Q: What does HISS give for YPd5Sn in P4/mmm?
A: The near-Fermi-level density of states (DOS, window half-width ≈ 0.2 eV) is 0.151 states/eV per atom.

Q: What does HISS+SOC give for TaNb3AsP3 in Pmm2?
A: The near-Fermi-level density of states (DOS, window half-width ≈ 0.2 eV) is 0.073 states/eV per atom.

Q: What does PBEsol give for MnIn in P6/mmm, #191 (uniaxial strain ∥ [11-20]: -1%)?
A: The near-Fermi-level density of states (DOS, window half-width ≈ 0.2 eV) is 1.034 states/eV per atom, the degree of spin polarisation around EF is -49.44 %, the highest spin magnetic moment among all atomic sites is 2.859 μB, the E_strained − E_unstrained is 0.300 meV/atom and the uniaxial tensile stress (negative in compression) is -0.701 GPa.

Q: What does SOGGA give for HfTaN2 in I41/amd, #141?
A: The near-Fermi-level density of states (DOS, window half-width ≈ 0.2 eV) is 0.366 states/eV per atom.

Q: What does PBEsol give for BaLa3Pd in Pm-3m, #221?
A: The near-Fermi-level density of states (DOS, window half-width ≈ 0.2 eV) is 2.354 states/eV per atom, the G_VRH is 6.57 GPa, the Hill-averaged Young's modulus is 18.55 GPa, the C11 is 48.23 GPa, the C12 is 27.98 GPa and the C44 is 4.89 GPa.

Q: What does LDA give for Zr2CoNi in P21/m, #11?
A: The near-Fermi-level density of states (DOS, window half-width ≈ 0.2 eV) is 0.846 states/eV per atom.

Task: estimate the PBEsol result for Ta3W2Co in P4/mmm, #123.
Answer: near-Fermi-level density of states (DOS, window half-width ≈ 0.2 eV) 0.844 states/eV per atom, G_VRH 80.66 GPa, Hill-averaged Young's modulus 218.8 GPa, C11 376.6 GPa, C12 217.4 GPa and C13 173.0 GPa

Task: estimate the HSEsol result for hcp Ir in P63/mmc.
Answer: near-Fermi-level density of states (DOS, window half-width ≈ 0.2 eV) 0.917 states/eV per atom

Task: estimate the SCAN+rVV10 result for ScPt2Zn in I4/mmm, #139 (-2.25% strain along the [100] axis, no transverse cell relaxation).
Answer: near-Fermi-level density of states (DOS, window half-width ≈ 0.2 eV) 0.276 states/eV per atom, average Fermi velocity 8.136 10⁵ m/s, E_strained − E_unstrained 7.146 meV/atom and uniaxial tensile stress (negative in compression) -6.408 GPa

Q: What does PBEsol give for Pt2Si in I4/mmm (+2.4% biaxial strain in the (100) plane, other dimensions held)?
A: The near-Fermi-level density of states (DOS, window half-width ≈ 0.2 eV) is 0.254 states/eV per atom, the average Fermi velocity is 10.56 10⁵ m/s, the E_strained − E_unstrained is 24.72 meV/atom and the average in-plane stress (tensile positive) is 10.13 GPa.

Task: estimate the PBEsol result for SrCaPdGa in Amm2, #38.
Answer: near-Fermi-level density of states (DOS, window half-width ≈ 0.2 eV) 0.623 states/eV per atom, average Fermi velocity 4.396 10⁵ m/s, G_VRH 16.80 GPa, Hill-averaged Young's modulus 43.43 GPa, Drude ħω_p (rms average over x, y and z) 3.950 eV and directionally averaged resistivity–mean free path product 17.33 10⁻¹⁶ Ω m²

Q: What does revTPSS give for Mg2NiPd in Fm-3m, #225?
A: The near-Fermi-level density of states (DOS, window half-width ≈ 0.2 eV) is 0.523 states/eV per atom and the average Fermi velocity is 5.670 10⁵ m/s.

Task: estimate the rVV10 result for SnPt2Se6 in P-3m1 (+1% biaxial strain in the (0001) plane).
Answer: near-Fermi-level density of states (DOS, window half-width ≈ 0.2 eV) 0.201 states/eV per atom, E_strained − E_unstrained 1.951 meV/atom and average in-plane stress (tensile positive) 1.288 GPa

Task: estimate the BLYP result for La2TaNb3Au4 in C222.
Answer: near-Fermi-level density of states (DOS, window half-width ≈ 0.2 eV) 1.305 states/eV per atom

Task: estimate the r2SCAN result for AgB in R-3m, #166.
Answer: near-Fermi-level density of states (DOS, window half-width ≈ 0.2 eV) 0.250 states/eV per atom, Drude ħω_p (rms average over x, y and z) 7.283 eV, unscreened plasma energy in the basal plane 7.761 eV, unscreened plasma frequency along c 6.218 eV, directionally averaged resistivity–mean free path product 9.541 10⁻¹⁶ Ω m² and (ρλ)_ab 7.871 10⁻¹⁶ Ω m²

Task: estimate the r2SCAN result for Sc3Rh2Zn in P4/mmm, #123.
Answer: near-Fermi-level density of states (DOS, window half-width ≈ 0.2 eV) 0.417 states/eV per atom, G_VRH 53.79 GPa, Hill-averaged Young's modulus 139.8 GPa, C11 191.2 GPa, C12 88.13 GPa and C13 83.58 GPa

Task: estimate the optB88-vdW result for TiAl3-type Pd3In in I4/mmm, #139.
Answer: near-Fermi-level density of states (DOS, window half-width ≈ 0.2 eV) 0.392 states/eV per atom and average Fermi velocity 6.683 10⁵ m/s

Q: What does r2SCAN give for Hf3NbCN3 in Pmmm, #47?
A: The near-Fermi-level density of states (DOS, window half-width ≈ 0.2 eV) is 0.294 states/eV per atom.

Task: estimate the HSE06 result for BaAg2GaGe in I-4m2, #119.
Answer: near-Fermi-level density of states (DOS, window half-width ≈ 0.2 eV) 0.431 states/eV per atom

Q: What does PBEsol give for ZrRuRhGa in F-43m, #216?
A: The near-Fermi-level density of states (DOS, window half-width ≈ 0.2 eV) is 0.099 states/eV per atom, the G_VRH is 95.31 GPa, the Hill-averaged Young's modulus is 248.4 GPa, the C11 is 333.7 GPa, the C12 is 148.9 GPa and the C44 is 97.31 GPa.

Q: What does LDA give for LaPtNiSi in R3m, #160?
A: The near-Fermi-level density of states (DOS, window half-width ≈ 0.2 eV) is 0.488 states/eV per atom and the average Fermi velocity is 5.464 10⁵ m/s.

Q: What does HISS give for TaRhRuCu in F-43m, #216?
A: The near-Fermi-level density of states (DOS, window half-width ≈ 0.2 eV) is 0.436 states/eV per atom and the average Fermi velocity is 6.085 10⁵ m/s.

Task: estimate the PBEsol result for HgHf2Ti in P4/mmm (remark: doubtful).
Answer: near-Fermi-level density of states (DOS, window half-width ≈ 0.2 eV) 0.947 states/eV per atom

Q: What does LDA give for Zr3Se5Te in P3m1?
A: The near-Fermi-level density of states (DOS, window half-width ≈ 0.2 eV) is 0.175 states/eV per atom.